Calculated properties

r2SCAN ΔSCF on r2SCAN+rVV10 geometries gives a C atom (bonded to 3 H and S) of intact adsorbed MeSH on hydroxylated (-111) surface of monoclinic HfO2 with 2.3 terminal and 2.3 bridging OH groups per nm² (adsorbed at an areal density of 0.76/nm²) (remark: not checked against measurements) a core-level C 1s binding-energy shift (relative to C bonded to 3 H and S in gaseous MeSH) of -1.13 eV, an initial-state part of the C 1s shift (relative to C bonded to 3 H and S in gaseous MeSH) of 0.23 eV and a final-state (screening) part of the C 1s shift (relative to C bonded to 3 H and S in gaseous MeSH) of -1.36 eV. r2SCAN ΔSCF on r2SCAN+rVV10 geometries gives a C atom (in a molecule with no bond to the surface; bonded to 2 H, O and C) of intact adsorbed EtOH on α-cristobalite SiO2(101) slab terminated by 2.4 Me3SiO and 2.4 OH groups per nm² of surface (adsorbed at an areal density of 0.61/nm²) (remark: not checked against measurements; one of several forms of this termination) a core-level C 1s binding-energy shift (relative to C bonded to 2 H, O and C in gaseous EtOH) of -1.10 eV, an initial-state part of the C 1s shift (relative to C bonded to 2 H, O and C in gaseous EtOH) of 0.00 eV and a final-state (screening) part of the C 1s shift (relative to C bonded to 2 H, O and C in gaseous EtOH) of -1.10 eV.